First-principles data

## NaIrAsO6 in P-31c
r2SCAN shifted to the HSE06 gap results
refractive index at 589 nm (across c): 3.43
refractive index at 589 nm (along c): 2.34

## triclinic C18H13BF2N2O3 in No. 2
r2SCAN+rVV10 shifted to the HSE06 gap results
refractive index at 589 nm (at 30° from b): 1.67
refractive index at 589 nm (at 36° from c): 3.66
refractive index at 589 nm (at 49° from a): 5.05

## rhombohedral PtO2 in No. 166
r2SCAN+rVV10 shifted to the HSE06 gap results
refractive index at 589 nm (across c): 3.00
refractive index at 589 nm (along c): 2.28

## AgCrO4 in C2/m
r2SCAN+rVV10 shifted to the HSE06 gap results
refractive index at 589 nm (along b): 3.90
refractive index at 589 nm (at 29° from a): 2.42
refractive index at 589 nm (at 55° from c): 2.91

## monoclinic K2LiUSe4 in No. 10
r2SCAN+rVV10 shifted to the HSE06 gap results
refractive index at 589 nm (at 46° from c): 2.36
refractive index at 589 nm (at 28° from a): 2.69
refractive index at 589 nm (along b): 2.79

## hexagonal YHBrCl in No. 187
r2SCAN+rVV10 shifted to the HSE06 gap results
refractive index at 589 nm (across c): 2.10
refractive index at 589 nm (along c): 2.00

## monoclinic Fe(SO4)F in No. 15
r2SCAN+U shifted to the HSE06 gap results
refractive index at 589 nm (at 59° from a): 1.77
refractive index at 589 nm (along b): 1.84
refractive index at 589 nm (at 29° from c): 1.87

## orthorhombic BaAlH5 in No. 33
r2SCAN shifted to the HSE06 gap results
refractive index at 589 nm (along a): 2.10
refractive index at 589 nm (along b): 2.11
refractive index at 589 nm (along c): 2.11

## rhombohedral Na2HgMnI6 in No. 146
r2SCAN+U+rVV10 shifted to the HSE06 gap results
refractive index at 589 nm (across c): 2.29
refractive index at 589 nm (along c): 2.21

## rhombohedral TmNpO4 in No. 166
r2SCAN shifted to the HSE06 gap results
refractive index at 589 nm (across c): 2.32
refractive index at 589 nm (along c): 2.35

## tetragonal RbIn4I5 in No. 87
r2SCAN+rVV10 shifted to the HSE06 gap results
refractive index at 589 nm (across c): 2.77
refractive index at 589 nm (along c): 2.93

## monoclinic C40H32N2O2 in No. 5
r2SCAN+rVV10 shifted to the HSE06 gap results
refractive index at 589 nm (at 39° from a): 1.80
refractive index at 589 nm (along b): 2.02
refractive index at 589 nm (at 48° from c): 2.06

## triclinic C22H22N2O6 in No. 2
r2SCAN+rVV10 shifted to the HSE06 gap results
refractive index at 589 nm (at 45° from b): 1.58
refractive index at 589 nm (at 25° from c): 1.82
refractive index at 589 nm (at 46° from b): 1.85

## triclinic Fe6O5F7 in No. 1
r2SCAN+U shifted to the HSE06 gap results
refractive index at 589 nm (at 40° from a): 1.93
refractive index at 589 nm (at 37° from c): 1.98
refractive index at 589 nm (at 50° from a): 2.24

## tetragonal CsYS4 in No. 125
r2SCAN+rVV10 shifted to the HSE06 gap results
refractive index at 589 nm (across c): 2.53
refractive index at 589 nm (along c): 2.21

## monoclinic NH4CuPO4·H2O in No. 14
r2SCAN+rVV10 shifted to the HSE06 gap results
refractive index at 589 nm (at 27° from c): 1.61
refractive index at 589 nm (at 32° from a): 1.65
refractive index at 589 nm (along b): 1.65

## monoclinic BS2F3 in No. 15
r2SCAN+rVV10 shifted to the HSE06 gap results
refractive index at 589 nm (nearly perpendicular to the bc plane): 1.60
refractive index at 589 nm (along b): 1.70
refractive index at 589 nm (at 5° from c): 2.31

## monoclinic CaNbSi2O7 in No. 5
r2SCAN shifted to the HSE06 gap results
refractive index at 589 nm (at 32° from c): 1.89
refractive index at 589 nm (at 22° from a): 1.94
refractive index at 589 nm (along b): 1.95

## monoclinic Ba5Fe3W2O15 in No. 12
r2SCAN+U shifted to the HSE06 gap results
refractive index at 589 nm (at 13° from a): 2.37
refractive index at 589 nm (at 57° from c): 2.37
refractive index at 589 nm (along b): 2.40

## triclinic Li8Ta2O9 in No. 2
r2SCAN shifted to the HSE06 gap results
refractive index at 589 nm (nearly perpendicular to the ab plane): 1.87
refractive index at 589 nm (at 5° from a): 1.89
refractive index at 589 nm (nearly perpendicular to the ac plane): 1.90

## ZnSnO3 in R-3c
r2SCAN shifted to the HSE06 gap results
refractive index at 589 nm (across c): 2.03
refractive index at 589 nm (along c): 1.99

## orthorhombic CH3Br in No. 36
r2SCAN+rVV10 shifted to the HSE06 gap results
refractive index at 589 nm (along a): 1.60
refractive index at 589 nm (along b): 1.72
refractive index at 589 nm (along c): 1.73

## trigonal LaAgCdAs2 in No. 156
r2SCAN shifted to the HSE06 gap results
refractive index at 589 nm (across c): 5.14
refractive index at 589 nm (along c): 5.53

## orthorhombic KTlHgSnTe4 in No. 23
r2SCAN+rVV10 shifted to the HSE06 gap results
refractive index at 589 nm (along a): 4.76
refractive index at 589 nm (along b): 3.23
refractive index at 589 nm (along c): 3.70